First-principles data

crystal	space group	case	method	remark	result
added Y atom in a-SiO₂	-	q = +2, ensemble mean over amorphous models, lowest-energy site in each	r²SCAN	a learned potential made the glass; charge or spin leaves the guest in some cells	net Bader charge of Y 2.16 e; total spin moment of the cell 1 μB
wurtzite-phase AlN(0001) capacitor with SrO-terminated SrMoO₃(001) top and bottom electrodes shorted together	-	8 cation planes thick, cubic perovskite SrMoO3 strained to fit the film, single domain	TASK on r²SCAN+rVV10 geometries	the same calculation in HSE06 missed its lab check; an electrode reconstructed; an interface reacted; sensitive to spin	electron barrier height for polarization directed away from the interface 5.03 eV; Φ_n (P pointing toward the interface) 1.12 eV; p-type SBH (polarization away from the interface) 0.85 eV; hole barrier Φ_h at the interface with positive bound polarization charge 4.76 eV
SiO₂	P3₁21	α-quartz phase, under uniaxial compressive stress along [0001]	RPBE	the structure may change to another form before the highest stress; past the first instability in r2SCAN	σ_true (compression positive) at compressive strain ε = 23% 14.6 GPa; σ_true (compression positive) at compressive strain ε = 24% 14.6 GPa; σ_true (compression positive) at compressive strain ε = 26% 15.0 GPa; σ_true (compression positive) at compressive strain ε = 28% 15.4 GPa; σ_true (compression positive) at compressive strain ε = 30% 15.7 GPa
Y-substituted polar orthorhombic ZrO₂ with Y on 6.25% of cation sites and 1.56% of the O sites vacant to compensate it	-	(111)-oriented film at -1% biaxial strain, single Zr₃₀Y₂O₆₃ special quasirandom structure	r²SCAN+rVV10	-	effective number of nearest neighbors of Y 6.4; average bond length of Y 2.253 angstrom; effective number of nearest neighbors of Zr 6.7; average bond length of Zr 2.138 angstrom; effective number of nearest neighbors of O 3.4; average bond length of O 2.141 angstrom
low-density amorphous InGaZnO₄ (4.75 g/cm³)	-	O atom (bonded to 1 In, 1 Ga and 1 Zn at 1.78 to 2.07 Å), quenched structure 3, no defects	r²SCAN	such values missed their lab check; a learned potential made the glass; the sign means little, as η is near 1	¹⁷O C_Q 4.74 MHz; η_Q 0.96
(NH₂ + H)/Si(100)-(2×1) (one pair per dimer, all NH₂ on one side of the row)	-	C atom (in C9H24HfN3; bonded to 3 H and N; one of 3 alike) of the adsorbed product of the step N-H* + Hf(NEtMe)4 → N-Hf(NEtMe)3* + HNEtMe, adsorbed at an areal density of 0.85/nm²	r²SCAN+rVV10	the product may have lower forms	minimum bond distance r_min(C–H) 1.09 angstrom; longest C-H bond distance 1.10 angstrom; d_C-N 1.45 angstrom; height above the topmost non-hydrogen atom of the adsorbate-free surface 2.4 angstrom
Cu(CH₃C(O)CHC(CH₂)O)(P(CH₃)₃)(ads) → Cu(P(CH₃)₃)(ads) + CH₃C(O)CHC(CH₂)O(ads) on Cu(111)	-	-	RPBE//rev-vdW-DF2	this method puts whole depositions too far uphill	energy of reaction with all species adsorbed separately 0.32 eV
V_O defect in amorphous In-Zn oxide, In/Zn = 5/1	-	independent structural model 7 with 174 atoms	r²SCAN + transition-state theory	a learned potential made the glass; not checked against measurements; the highest saddle's energy is only estimated; corrected for the glass's own relaxation	activation energy for defect diffusion (charge +2, 100–400 °C) 0.95 eV; log10 of the diffusion pre-exponential factor D_0 in cm²/s, charge state +2, 100 to 400 °C -1.4
TiN	Fm3̄m	Cuᵢ	RPBE on r²SCAN geometries	not checked against measurements	heat of solution of Cu from bulk copper 7.45 eV
bulk HfF4	C2/c	etch reaction HfF4(s) + 2 HCOOH(g) → HfF2(HCOO)2(g) + 2 HF(g)	r²SCAN+rVV10	-	ΔE_overall per atom removed 3.01 eV
fcc Cu(111) / bcc Mo(001) junction	-	stacking from bottom to top, 9:5 coincidence cell, strain ≤ 1.1%, close-packed rows rotated by 16° from one crystal to the next	r²SCAN + Landauer transport	this method missed its lab check; an idealized interface; it has moments that may be an artifact	Sharvin-corrected specific resistance 0.816 fΩ m²; mean reflection coefficient for electrons arriving from the bottom Cu layer 46.3 %; electron reflection coefficient R (mean), top Mo side incidence 51.4 %; areal Landauer conductance 0.5983 ×10¹⁵ S/m²
InP	F4̄3m	under (111)[11̄0] shear, all other stress components relaxed	r²SCAN	-	smallest indium–phosphorus separation at maximum stress between atoms that were neighbours at zero strain 2.53 angstrom; length of the longest original In–P bond at the stress maximum 2.63 angstrom
MoOCl3 adsorbed on Mo/N-terminated β-Mo2N(001)	-	-	r²SCAN+rVV10//rev-vdW-DF2	the same calculation in rev-vdW-DF2 missed its lab check on binding energies	adsorption free energy in the harmonic approximation at 200 °C and 10 Pa -4.47 eV; adsorption free energy in the harmonic approximation at 300 °C and 10 Pa -4.14 eV; adsorption free energy in the harmonic approximation at 400 °C and 10 Pa -3.82 eV
CuAu₃	Pm3̄m	geometry optimized at the r²SCAN level	HSE06 + Boltzmann transport with a constant relaxation time	the same calculation in r2SCAN missed its lab check on Hall coefficients for a constant mean free path	ordinary low-field Hall coefficient R_H at 295 K (negative for electrons) -0.510 ×10⁻¹⁰ m³/C
the aqueous reaction CH3COOH + Si(OH)3(NH2) → Si(OH)3(OC(O)(CH3)) + NH3	-	undissociated molecules at 1 mol/L in pure water, no explicit solvent	LC-ωPBE-D3(BJ)/SMD//B3LYP-D4	checked against only a few measurements	ΔG_rxn at 25 °C -17.1 kJ mol⁻¹
solid Nb(NEt2)5	-	crystal of discrete molecules, P1, 3 f.u. per primitive cell	PBE0-D4//rev-vdW-DF2	the same calculation in rev-vdW-DF2 missed its lab check on differences between like compounds	static sublimation energy without vibrational contributions 108.9 kJ mol⁻¹; Δ_subH at 298 K (approximated by static Δ_subE − 2RT) 103.9 kJ mol⁻¹; D4 dispersion contribution to the static sublimation energy 132.4 kJ mol⁻¹
adsorbate-free Al (111) facet	-	Hf atom (in Cl3Hf; bonded to 3 Cl, and to 3 Al of the surface) of the adsorbed product of the step HfCl4 → HfCl3* + Cl*, adsorbed at an areal density of 0.91/nm²	RPBE ΔSCF on r²SCAN+rVV10 geometries	its lab check passed, but had no case like this; its calibration, in a metal, may not carry over; the product may have lower forms; less sure for a transition metal in a compound	Hf 4f7/2 BE (vs. E_F, one-point calibration to experiment) 15.76 eV
an O vacancy near the interface of SiO2 on the polar faces of 4H-SiC	-	3.4 Å into the amorphous SiO2 from interface 1, the Si face, (0001), of 4H-SiC against SiO2, at a site bonded to 2 Si	HSE06	one site in one model	total spin moment in charge state +2 0.00 μB; shortest distance between Si atoms on opposite sides of the vacancy, charge state +2 5.48 angstrom
gaseous Ru(OMe)	-	name: methoxoruthenium	ωB97M-V//ωB97X-D3(BJ)	a ground state's spin is unsure	Ru-centred 5s character of the orbital holding the additional electron in the structurally relaxed anion 64 %; Ru-centred 4d character of the orbital holding the additional electron in the structurally relaxed anion 10 %; O-centred 2p character of the orbital holding the additional electron in the structurally relaxed anion 6 %; contribution from outside the free atoms' occupied shells to the extra electron's orbital in the optimised anion 16 %; √⟨r²⟩ of the excess-electron orbital at the anion's equilibrium structure 2.2 angstrom
N-substituted 3C-SiC (F-43m) at a doping level of 1.8×10²¹ atoms/cm³ (3.7% of Si lattice positions)	-	periodic doping, neutral charge state, lattice vectors held at pristine r2SCAN values, 3m symmetry at the dopant, SOC off	r²SCAN	not checked against measurements; the valence band edge is ill-defined	computed mean energy of the majority-spin N p level in the gap (above the valence band edge) 1.01 eV; computed bottom of the majority-spin N p level in the gap (above the valence band edge) 0.60 eV; computed top of the majority-spin N p level in the gap (above the valence band edge) 1.33 eV; occupation of the in-gap majority-spin N p state 100 %; share on N of the majority-spin N p level in the gap 36 %
bare W(110)	-	HfCl4 adsorbed on a full inhibitor layer of butanoic acid (bound by nPrCOOH → C4H7O* + O* + ½ H2; 4.0 per nm²), 1.48 nm² cell	optB88-vdW//r²SCAN+rVV10	not checked against measurements	adsorption energy of the intact molecule, negative when bound -1.14 eV
adsorbate-free CoSi₂ (111) facet ending in a Si–Co–Si sandwich	-	etch step CCl4(g) → CCl3 (near the surface, with no covalent bond to it) + Cl (on 1 Co and 1 Si) (CCl4 breaking its C-Cl bond), 1.10 nm^2 surface supercell	r²SCAN+rVV10	-	chlorine-carbon distance in the transition-state geometry, for the bond that breaks 1.92 angstrom; ω_imag at the TS, lower bound on its absolute value 113 cm^-1
asymmetric 64° grain boundary (-2 1 -15)/(6 -3 5) in D022 Al3Ti	-	-	GGA-PBEsol	not checked against measurements	excess energy of the grain boundary per unit area 1.17 J/m²
HfZrO₄	Pc	Vac_O-Al_Hf, polar orthorhombic phase, Hf and Zr in alternate (001) planes, charge 0, spin 1/2, on the O site with 2 Hf and 2 Zr at a mean 2.19 Å, about C1 symmetry, nucleus: Hf with 7 O at 2.07 to 2.25 Å, 3.77 Å from the atom with the most spin	HSE06	-	atomic spin population (Voronoi partitioning) 0.004 electrons; d-projected spin magnetization within the atom's PAW sphere 0.004 electrons
unsaturated Si bond (backing atoms Ge, Ge, O) in the vicinity of the boundary between HfO₂/SiO₂ and Si₀.₇₅Ge₀.₂₅(001) constrained to the Si in-plane lattice parameter	-	0.4 Å into the Si0.75Ge0.25 from interface 4, the lower (001) face of Si0.75Ge0.25 against SiO2, total charge 0, reaction: Si-H → bare Si + H in a nearby bond	r²SCAN	one path at one site in one model; the bonds that change differ from those named; the same calculation in HSE06 missed its lab check	barrier for the forward reaction 2.83 eV; back-reaction barrier, E_b,rev 1.24 eV; energy change of the reaction (products minus reactants) 1.59 eV
hydroxylated β-Ga2O3(010), with 5.8 terminal OH and 5.8 bridging OH per nm²	-	reaction O-GaMe2* + O → O-GaMe(CH2)* + OH (hydrogen abstraction by a radical; following O-H* + GaMe3 → O-GaMe2* + CH4; the grafted Ga is bonded to one O and one OH of the surface), 1.37 nm² cell	rev-vdW-DF2//r²SCAN+rVV10	not checked against measurements; its electronic state is in doubt	E(adsorbed products) − E(separated reactants), before desorption -1.21 eV; energy cost of desorbing the gaseous product from the surface 0.83 eV
ZrBe₂	P6/mmm	-	r²SCAN	not checked against measurements; the lattice has imaginary phonons at 295 K in one or more functionals	specific Sharvin conductance, (0001) plane 0.940 ×10¹⁵ S/m²; specific Sharvin conductance, (101̄0) plane 0.641 ×10¹⁵ S/m²; specific Sharvin conductance, (112̄0) plane 0.660 ×10¹⁵ S/m²; specific Sharvin conductance, (101̄1) plane 0.835 ×10¹⁵ S/m²; average Sharvin conductance per unit area over all plane orientations 0.770 ×10¹⁵ S/m²
gas-phase reaction CHCCHCCCHCHO → CHCCHCCCHCO + H	-	-	optB88-vdW//PBE0-D3(BJ)	not checked against measurements	Δ_rH(298 K) 309.0 kJ mol⁻¹
atomic H adsorbed on Ru(0001) precovered with 9.8 CO per nm²	-	1.02 nm² cell	r²SCAN+rVV10//rev-vdW-DF2	the same calculation in rev-vdW-DF2 missed its lab check on clean surfaces	formation energy relative to H₂(g) -0.57 eV; change in adsorbate binding energy from the clean surface (positive = weakened, negative = strengthened) 0.15 eV
adsorption structure of SiH₃(NiPr₂) on bare, non-hydroxylated m-HfO₂(1̄11)	-	adsorbed as the whole molecule, 0.76 per square nanometre	ωB97M-V//r²SCAN+rVV10	not checked against measurements; at best metastable, as a reacted form is lower in r2SCAN+rVV10	binding energy to the surface (negative if bound) -1.48 eV
bare NiSi(010), in the setting Pnma, whose b is the shortest axis	-	surface Ni atom (bonded to 5 Si, and to Ni of the adsorbate; 0.1 Å below the adsorbate-free surface's top heavy atom) beside reacted Ni(CO)4 (split into C3NiO3 (on Ni and Si) and CO (on Ni)), coverage 0.89 per nm²	PBEsol ΔSCF on r²SCAN+rVV10 geometries	its lab check passed, but had no case like this; the thin slab distorts; the surface is metastable, as it has a lower form; its calibration, in a metal, may not carry over; other products may be lower	Ni 2p3/2 BE (vs. E_F, one-point calibration to experiment) 852.98 eV
gas-phase reaction Co(vtms)(CO)2(NO) → Co(CO)2(NO) + SiMe3(vinyl)	-	vtms: vinyltrimethylsilane	ωB97M(2)//PBE0-D3(BJ)	this method missed its lab check; the functionals disagree widely; far from the other functionals	DH_298 (bond dissociation enthalpy) 213.0 kJ mol⁻¹